hydrogen interstitial in melt-quenched amorphous InGaZnO4 (270 K/ps), averaged over samples by HISS + transition-state theory with r2SCAN prefactors (remark: a learned potential made the glass; the activation energy is too high, to judge by measurements) => base-10 logarithm of the defect diffusivity in cm²/s at 100 °C, Fermi energy at the conduction band edge, with trapping at charge -1 -21.5, base-10 logarithm of the defect diffusivity in cm²/s at 200 °C, Fermi energy at the conduction band edge, with trapping at charge -1 -17.1, base-10 logarithm of the defect diffusivity in cm²/s at 300 °C, Fermi energy at the conduction band edge, with trapping at charge -1 -14.3, base-10 logarithm of the defect diffusivity in cm²/s at 400 °C, Fermi energy at the conduction band edge, with trapping at charge -1 -12.3
CCOH(ads) → CCO(ads) + H(ads) on the Rh(211) surface by rev-vdW-DF2 (remark: this method missed its lab check) => ETS − EIS, with the adsorbed reactant as initial state 1.08 eV
GaAs (F-43m) with Sn on 6.25% of the Ga sites (1.4×10²¹ cm⁻³), periodic array of neutral dopants, at the undoped r2SCAN lattice, no spin-orbit coupling by TASK on r2SCAN geometries (remark: the same calculation in HSE06 missed its lab check) => computed shift in bandgap energy from the undoped to the doped crystal (host-like band edges) -0.093 eV
amorphous 1:3:2 indium-gallium-zinc oxide, Ga atom (bonded to 4 O; 3.08 Å from the defect) at an O vacancy holding one H (charge -1; as H on metal; the missing O was bonded to 2 Ga and 1 Zn; nearest metals Zn at 1.9 Å, Ga at 2.0 Å, Ga at 2.7 Å, Ga at 3.2 Å and In at 3.4 Å) by HSE06 on r2SCAN geometries (remark: such values missed their lab check; a learned potential made the glass; metals trap two of the electrons, and in HSE06 such forms are almost never as stable as charge +1) => ⁷¹Ga quadrupolar coupling constant C_Q 29.3 MHz
m-phase Hf0.5Zr0.5O2 (P21/c) with a germanium content of 6.25% of all cations, polar-phase (001) in-plane lattice, ε∥ = -2%, this phase in its lowest-energy epitaxial orientation, single quasirandom Hf15Zr15Ge2O64 supercell by r2SCAN+rVV10 => average QTAIM atomic charge of Ge 2.53 e, average QTAIM atomic charge of Hf 2.71 e, average QTAIM atomic charge of Zr 2.68 e, average QTAIM atomic charge of O -1.34 e
acid dissociation equilibrium [Cr(NH3)2(H2O)4]³⁺ ⇌ [Cr(NH3)2(OH)(H2O)3]²⁺ + H⁺ in water by PBE0-D3(BJ)/SMD//B3LYP-D4 with no outer waters and a literature proton hydration energy (remark: the same calculation in ωB97M-V/SMD missed its lab check; the method's mean absolute error on like measurements is 4.1 log units) => acid ionization constant (pK_a) at 25 °C -1.5
ZrO2:Ce (Pca2₁, Ce on 6.25% of cation sites), fully relaxed Zr30Ce2O64 supercell, one special quasi-random structure by HSE06 (remark: not checked against measurements) => computed energy gap (counting any defect levels) 4.1 eV
corundum (Al2O3), O vacancy next to C on the Al site (VO–CAl), charge state +3 by r2SCAN => q_Bader(O) for one atom 3.6 Å from the defect center -1.67 e, q_Bader(Al) for one atom 4.2 Å from the defect center 2.48 e, q_Bader(O) averaged over 2 atoms 4.3 Å from the defect center -1.69 e, q_Bader(O) for one atom 4.5 Å from the defect center -1.69 e, q_Bader(Al) for one atom 4.5 Å from the defect center 2.49 e
isolated neutral Ar–La diatomic system, lowest state found, referenced to the free atoms by scalar-relativistic CCSD(T) (remark: not checked against measurements) => potential energy of interaction with the atoms 0.9 Å apart 265.2 eV, potential energy of interaction with the atoms 1 Å apart 183.7 eV, potential energy of interaction with the atoms 1.1 Å apart 127.0 eV, potential energy of interaction with the atoms 1.2 Å apart 87.76 eV, potential energy of interaction with the atoms 1.3 Å apart 61.70 eV, potential energy of interaction with the atoms 1.4 Å apart 43.82 eV
anatase-type TiO2 with Ti-site co-doping by 4 Al and 4 Sb per 8 formula units, minimum-energy configuration among those examined, no residual stress, sp. gr. P2/c by PBEsol (remark: not checked against measurements) => computed energy gap 2.5 eV
hydroxylated α-cristobalite SiO2(101) with 4.9 single silanols per nm², after adsorption of 2.5 HCl per nm², reaction HCl(g) → HCl(surface, split or whole), 1.63 nm^2 surface supercell by rev-vdW-DF2//r2SCAN+rVV10 (remark: not checked against measurements) => average reaction energy from zero to this coverage -0.49 eV, average reaction energy from 1.2 per nm² to this coverage -0.48 eV
the reaction Al(dmap)I2* → AlI2* + dmap* on Al-terminated θ-CuAl2(001), dmap: 1-dimethylamino-2-propoxide by r2SCAN+rVV10//rev-vdW-DF2 (remark: this method puts whole depositions too far uphill) => reaction energy for separately adsorbed reactants and products 0.05 eV
amorphous 3:1:1 indium-gallium-zinc oxide, In atom (bonded to 5 O; to 6 O without the defect; 2.47 Å from the defect) at an O vacancy holding one H (charge +1; as H on metal; the missing O was bonded to 2 In, 1 Ga and 1 Zn; nearest metals Ga at 1.9 Å, In at 2.4 Å, In at 2.5 Å, Zn at 2.6 Å and In at 3.4 Å) by r2SCAN (remark: such values missed their lab check, which had only other elements; a learned potential made the glass) => ¹¹⁵In quadrupole coupling C_Q (eQV_zz/h) 138 MHz, electric-field-gradient (EFG) asymmetry η 0.57
(0001) facet of a graphite crystal, one impact of a neutral 30 eV Ar atom, incident along the normal, aimed at a point 0.1 Å from the middle of the widest gap between the top atoms, on a line that passes 1.32 Å from C at the top and 1.36 Å from C at the top, slab at 0 K, at the moment of the greatest force on the projectile by PBEsol on r2SCAN geometries (remark: not checked against measurements; one trajectory, not a mean) => relative potential energy (reference: substrate at rest, projectile far from the surface) 15.41 eV
Si2N2O (Cmc21), Si vacancy next to F on the O site (VSi–FO), charge -1, spin 1, about C1 symmetry, nucleus: N with 2 Si at 1.64 to 1.65 Å, 3.1 Å from the atom with the most spin by r2SCAN on HSE06 geometries (remark: in a test radical the isotropic part was over 25% off the all-electron value) => a_iso(¹⁴N) 27.7 MHz, ¹⁴N anisotropic hyperfine constant b (A∥ = a + 2b) 4.51 MHz
the gas-phase dissociative electron attachment e⁻ + GaBr3(C2H4) → GaBr2(C2H4)⁻ (as loosely held pieces) + Br by CCSD(T)//ωB97X-D3(BJ) (remark: not checked against measurements) => thermochemical threshold at 0 K 0.59 eV
CHCCCCH/Mo(110) adsorption system by rev-vdW-DF2 => net atoms-in-molecules (AIM) charge of the adsorbate -2.49 e, work function change upon adsorption at one adsorbate per 1.12 nm² -0.28 eV, maximum harmonic vibrational wavenumber of the adsorbate 2973 cm⁻¹
amorphous 2:1:2 indium-gallium-zinc oxide, Ga atom (bonded to 5 O; 3.61 Å from the defect) at interstitial H (charge -1; as H on metal; nearest metals Ga at 1.6 Å, Ga at 2.1 Å, Zn at 2.9 Å, Ga at 3.2 Å and Ga at 3.2 Å) by r2SCAN (remark: not checked against measurements; a learned potential made the glass; usually not the lowest form at this charge; without the cell's charged background, about 0.2 eV higher per unit of positive charge; with the core hole its sign may differ) => Ga 1s binding energy shift in the initial-state approximation, relative to the Ga mean in the pristine film -0.01 eV, change in the atom's initial-state Ga 1s binding energy on introducing the defect 0.00 eV
isolated neutral P–Br diatomic system, most stable electronic state found, plus sign indicates excess positive charge on the Br side by scalar-relativistic r2SCAN => permanent dipole moment (PDM) at R = 1.1 Å 2.40 D, permanent dipole moment (PDM) at R = 1.2 Å 2.31 D, permanent dipole moment (PDM) at R = 1.3 Å 2.26 D, permanent dipole moment (PDM) at R = 1.4 Å 2.18 D, permanent dipole moment (PDM) at R = 1.5 Å 2.06 D, permanent dipole moment (PDM) at R = 1.6 Å 1.88 D
InAl7N8 (Cm), Zr on Al's site, an ordered alloy, on the 4b site with 4 N neighbours at a mean 1.90 Å, with chemical potentials relative to the elements of -3.96 eV for Zr and -3.06 eV for Al by r2SCAN with HSE06 band edges + a polaron self-interaction correction (remark: not checked against measurements) => formation energy at the VBM for charge state 0 2.70 eV
Mg in hcp Ru at the symmetric tilt grain boundary with boundary plane (10-12) and rotation axis [1-210], ground-state solute position, one solute per 0.69 nm² of boundary by r2SCAN => shortest Mg-Ru distance from the solute 2.63 Å, Bader charge of solute Mg 1.60 e, Voronoi cell volume of the Mg solute 15.6 Å3
Al2O3 on (0001) Al0.25Ga0.75N, O atom (bonded to 2 Al at 1.69 to 1.73 Å with an angle of 120°; 4.9 Å into the amorphous Al2O3 from the interface at the Ga face (0001) of Al0.25Ga0.75N) in a stack by HSE06 (remark: one small model of the interface; the glass has partly ordered) => ground-state IAO charge of O -0.96 e
pristine (-111) facet of monoclinic-phase HfO2, ordered monolayer of the thiol C2H6S (R-SH → RS* + H*, R = ethyl, H* on a surface anion), coverage 2.29 molecules nm⁻², 1 per surface cell by BEEF-vdW on rev-vdW-DF2 geometries (remark: not checked against measurements) => ΔE_rxn per molecule (vs uncoated surface + gas, negative if favourable) -1.11 eV
C5H5 adsorbate layer on RhAl(110) terminated by both Al and Rh, cell cross-section 1.77 nm^2 by rev-vdW-DF2 (remark: not checked against measurements) => average formation energy per adsorbate with respect to CH4 and H2 gases, 0.6 adsorbates/nm² 4.90 eV, average formation energy per adsorbate with respect to CH4 and H2 gases, 1.1 adsorbates/nm² 4.90 eV, average formation energy per adsorbate with respect to CH4 and H2 gases, 1.7 adsorbates/nm² 4.94 eV, average formation energy per adsorbate with respect to CH4 and H2 gases, 2.3 adsorbates/nm² 4.96 eV, average formation energy per adsorbate with respect to CH4 and H2 gases, 2.8 adsorbates/nm² 5.08 eV, average formation energy per adsorbate with respect to CH4 and H2 gases, 3.4 adsorbates/nm² 5.20 eV
amorphous oxide of In and Ga in the atomic ratio 1:5, Ga atom (bonded to 4 O; 3.83 Å from the defect) at an O vacancy holding one H (charge +1; as H on metal; the missing O was bonded to 3 Ga; nearest metals Ga at 2.0 Å, Ga at 2.2 Å, Ga at 2.7 Å, Ga at 3.0 Å and Ga at 3.3 Å) by HSE06 on r2SCAN geometries (remark: such values missed their lab check; a learned potential made the glass; includes a lasting rearrangement of the glass) => ⁷¹Ga quadrupolar coupling constant C_Q -19.9 MHz
single layer of MoS2 in which 0.7 sulfur atoms per nm² have each been exchanged for 2 O, removal of one surface atom as SO2(g), 1.40 nm^2 surface supercell by rev-vdW-DF2//r2SCAN+rVV10 (remark: not checked against measurements; an upper bound) => lowest removal energy found among the sites, with any ligands supplied by the surface 4.82 eV
gaseous WCl2(OH), name: dichloro(hydroxo)tungsten by B2GP-PLYP-D3(BJ)//ωB97X-D3(BJ) (remark: not checked against measurements) => first vertical ionization energy 8.13 eV, vertical electron affinity (VEA) 1.21 eV
4H-SiC (P63mc), Be on C's site, 4H polytype, quasi-cubic (k) C site, charge +4, Be relaxed off the site, like an interstitial beside a vacancy, no free-carrier scattering, 1e20 defects/cm³ by HSE06 (partly with r2SCAN force constants) + T-matrix and Boltzmann transport (remark: the same calculation in r2SCAN missed its lab check on dopants that give free carriers; the defect's scattering is probably a little low; from a small supercell, whose images affect the defect strongly) => average phonon-defect scattering rate at 2 THz due to force-constant changes only 0.28 ns⁻¹, average phonon-defect scattering rate at 3 THz due to force-constant changes only 2.0 ns⁻¹, average phonon-defect scattering rate at 4 THz due to force-constant changes only 42 ns⁻¹, average phonon-defect scattering rate at 6 THz due to force-constant changes only 210 ns⁻¹, average phonon-defect scattering rate at 8 THz due to force-constant changes only 130 ns⁻¹, average phonon-defect scattering rate at 12 THz due to force-constant changes only 170 ns⁻¹
wurtzite CoO(0001) with 5.7 bridging OH per nm² (a model of cobalt's native oxide), reaction [C4H9S]* + HfCl4 → Cl* + [C4H9S]HfCl3 at a full inhibitor layer of butanethiol (bound by BuSH + OH* → C4H9S* + H2O; 5.7 per nm²), 1.40 nm² cell, gas at 10 Pa by transition-state theory on HSE06-D3(BJ)//r2SCAN+rVV10 (remark: not checked against measurements; from a constrained structure, not a true saddle; the final products' energy is unknown; with estimated vibrations) => log10 of the net rate per site in s⁻¹ at 150 °C, for this reaction in the absence of competing ones -30.0, log10 of the net rate per site in s⁻¹ at 250 °C, for this reaction in the absence of competing ones -24.5, log10 of the net rate per site in s⁻¹ at 350 °C, for this reaction in the absence of competing ones -20.7
SiCl3N(CH3)2/C54-TiSi2(131) (Si/Ti-terminated, axis convention a < b < c) by r2SCAN+rVV10//rev-vdW-DF2 (remark: the same calculation in rev-vdW-DF2 missed its lab check on binding energies) => harmonic ΔG_ads at 200 °C, 10 Pa 0.18 eV, harmonic ΔG_ads at 300 °C, 10 Pa 0.47 eV, harmonic ΔG_ads at 400 °C, 10 Pa 0.76 eV
stack of monoclinic HfO2(010) between Mo(110) electrodes with 5.6 more O per nm², interface (2) by r2SCAN (remark: one small model of the interface) => Mo-O bonds per unit interface area, from electrode Mo to oxide O 29.0 per nm², ⟨d(Mo-O)⟩ for bonds from the electrode to the oxide 2.20 Å
amorphous oxide of Ga and Zn in the atomic ratio 2:1, Zn atom (neighbours O at 1.96, 2.00, 2.06, 2.11 and 2.17 Å; nearest metal Ga at 2.75 Å; 3.37 Å from the defect) at an O vacancy (charge +2; the missing O was bonded to 3 Ga; nearest metals Ga at 2.4 Å, Ga at 2.5 Å, Ga at 2.6 Å, Ga at 2.8 Å and Zn at 3.0 Å) by r2SCAN (remark: such values missed their lab check; a learned potential made the glass; includes a lasting rearrangement of the glass) => ⁶⁷Zn C_Q 24.9 MHz, electric-field-gradient (EFG) asymmetry η 0.45